Simulation summary

## Mn2CoIn (space group P4mm)
DFT-HSE06 results
remark: doubtful: it relaxed to a cell whose proportions differ from the given one's by over 8%
lowest zone-centre optic mode frequency (negative when imaginary): 111.7 1/cm

## Sr3CaAg8 (space group Cm)
DFT-r2SCAN results
Ca–neighbour distance averaged over the 16 closest atoms: 3.531 angstrom
Sr–neighbour distance averaged over the 16 closest atoms: 3.547 angstrom

## RbAlCl6 (space group P1)
r2SCAN+D3(BJ)-ATM results
mean high-frequency relative permittivity: 2.372
static refractive index n(0) averaged over directions: 1.540

## W2Rh (space group Fd-3m), with the lattice vectors of Cr2Rh
DFT-HSE06 results
remark: without LO-TO splitting
highest Γ-point phonon frequency: 449 1/cm

## Cs3Rb2CuSb2 (space group R-3m), [0001]–[11-20] shear strain: +3%
DFT-r2SCAN results
calculated Eg^dir: 1.663 eV

## NbMoSeTe3 (space group P3m1)
DFT (LDA) results
density of states within about 0.2 eV of the Fermi energy: 0.597 states/eV per atom
largest atomic spin magnetic moment: 0.000 μB

## indium nitride
AK13 results
calculated E_gap: 0.5 eV
experiment: band gap = 0.69 eV

## Be6S5O (space group P31m)
rVV10 results
direction-averaged hole mass mh (harmonic mean): 0.605 mₑ
VRH shear modulus G: 73.20 GPa
Hill-averaged Young's modulus: 177.9 GPa
frequency of the highest optical mode at Γ in the computed cell: 645.4 1/cm
mixing energy relative to BeO and BeS in the P63mc structure: 98.01 meV/atom
VRH Poisson's ratio: 0.215

## Y4AuZn2Al (space group R-3m)
DFT-r2SCAN results
phonon-limited in-plane resistivity ρab at room temperature: 43.34 μΩ-cm
phonon contribution to the c-axis resistivity at room temperature: 52.67 μΩ-cm
total EPC strength λ: 0.499
mean free path le of conduction electrons at room temperature: 4.128 nm

## RbSr2TaO5 (space group Immm)
DFT-HSE06 results
calculated E_gap: 5.0 eV

## Be2PbSiP4 (space group I-4), with the lattice vectors of Be2GeSiP4
DFT (LDA) results
density of states within about 0.2 eV of the Fermi energy: 0.022 states/eV per atom

## Cd4ZnSeTe4 (space group R3m)
Stillinger-Weber (force field) results
B0: 47 GPa